First-principles data

[r²SCAN] monoclinic HfO₂, F-for-O substitution adjacent to a Zr-for-Hf substitution, in its lowest form at each charge (remark: not checked against measurements): relaxation volume (charge -1, Fermi level at the valence band top) = 5.9 Å³, relaxation volume (charge -1, Fermi level at the conduction band bottom) = 5.0 Å³, slope of the formation energy with tensile biaxial strain in the (001) plane (charge -1, Fermi level at the valence band top) = -98 meV/%, slope of the formation energy with tensile strain under uniaxial stress along [100] (charge -1, Fermi level at the valence band top) = -91 meV/%
[DD-r2SCAN] Si, Au substitutional adjacent to a Te substitutional, in its lowest form at each charge: relaxation volume (charge 0) = 16.2 Å³, slope of the formation energy with tensile biaxial strain in the (001) plane (charge 0, minimum over orientations) = -168 meV/%, slope of the formation energy with tensile biaxial strain in the (001) plane (charge 0, maximum over orientations) = -106 meV/%, slope of the formation energy with tensile strain under uniaxial stress along [110] (charge 0, minimum over orientations) = -104 meV/%, slope of the formation energy with tensile strain under uniaxial stress along [110] (charge 0, maximum over orientations) = -24 meV/%
[r²SCAN] fluorite CaF₂, La-for-Ca substitution adjacent to a La-for-Ca substitution, in its lowest form at each charge (remark: the pair may not be bound; not checked against measurements): relaxation volume (charge +2, Fermi level at the valence band top) = 24.1 Å³, relaxation volume (charge +2, Fermi level at the conduction band bottom) = 45.6 Å³, slope of the formation energy with tensile biaxial strain in the (001) plane (charge +2, Fermi level at the valence band top, minimum over orientations) = -197 meV/%, slope of the formation energy with tensile biaxial strain in the (001) plane (charge +2, Fermi level at the valence band top, maximum over orientations) = -192 meV/%, slope of the formation energy with tensile strain under uniaxial stress along [110] (charge +2, Fermi level at the valence band top, minimum over orientations) = -54 meV/%, slope of the formation energy with tensile strain under uniaxial stress along [110] (charge +2, Fermi level at the valence band top, maximum over orientations) = -51 meV/%
[HSE] A-La₂O₃, Si-for-La substitution adjacent to a Sr-for-La substitution, in its lowest form at each charge (remark: not checked against measurements): relaxation volume (charge -2, Fermi level at the valence band top) = 9.5 Å³, relaxation volume (charge -2, Fermi level at the conduction band bottom) = 7.8 Å³, slope of the formation energy with tensile biaxial strain in the (001) plane (charge -2, Fermi level at the valence band top) = -109 meV/%, slope of the formation energy with tensile strain under uniaxial stress along [100] (charge -2, Fermi level at the valence band top, minimum over orientations) = -25 meV/%, slope of the formation energy with tensile strain under uniaxial stress along [100] (charge -2, Fermi level at the valence band top, maximum over orientations) = -9 meV/%
[HSE] α-Al₂O₃ (R3̄c), Ca-for-Al substitution adjacent to a N-for-O substitution, in its lowest form at each charge (remark: not checked against measurements): relaxation volume (charge 0) = 14.6 Å³, slope of the formation energy with tensile biaxial strain in the (001) plane (charge 0) = -359 meV/%, slope of the formation energy with tensile strain under uniaxial stress along [100] (charge 0, minimum over orientations) = -201 meV/%, slope of the formation energy with tensile strain under uniaxial stress along [100] (charge 0, maximum over orientations) = -80 meV/%
[HSE] 4H-SiC (P6₃mc), S-for-C substitution adjacent to a vanadium-for-Si substitution, in its lowest form at each charge (remark: not checked against measurements): relaxation volume (charge 0) = 14.3 Å³, slope of the formation energy with tensile biaxial strain in the (001) plane (charge 0) = -510 meV/%, slope of the formation energy with tensile strain under uniaxial stress along [100] (charge 0, minimum over orientations) = -203 meV/%, slope of the formation energy with tensile strain under uniaxial stress along [100] (charge 0, maximum over orientations) = -198 meV/%
[r²SCAN] zircon-type ZrSiO₄, P-for-Si substitution adjacent to an interstitial H atom, in its lowest form at each charge (remark: not checked against measurements): relaxation volume (charge -2, Fermi level at the valence band top) = 8.3 Å³, relaxation volume (charge -2, Fermi level at the conduction band bottom) = -0.5 Å³, slope of the formation energy with tensile biaxial strain in the (001) plane (charge -2, Fermi level at the valence band top) = -21 meV/%, slope of the formation energy with tensile strain under uniaxial stress along [100] (charge -2, Fermi level at the valence band top, minimum over orientations) = -22 meV/%, slope of the formation energy with tensile strain under uniaxial stress along [100] (charge -2, Fermi level at the valence band top, maximum over orientations) = 2 meV/%
[r²SCAN] GaAs, Ga-on-As antisite defect adjacent to an As vacancy, in its lowest form at each charge: relaxation volume (charge +1, Fermi level at the valence band top) = 22.0 Å³, relaxation volume (charge +1, Fermi level at the conduction band bottom) = 39.7 Å³, slope of the formation energy with tensile biaxial strain in the (001) plane (charge +1, Fermi level at the valence band top, minimum over orientations) = -134 meV/%, slope of the formation energy with tensile biaxial strain in the (001) plane (charge +1, Fermi level at the valence band top, maximum over orientations) = -72 meV/%, slope of the formation energy with tensile strain under uniaxial stress along [110] (charge +1, Fermi level at the valence band top, minimum over orientations) = -69 meV/%, slope of the formation energy with tensile strain under uniaxial stress along [110] (charge +1, Fermi level at the valence band top, maximum over orientations) = -9 meV/%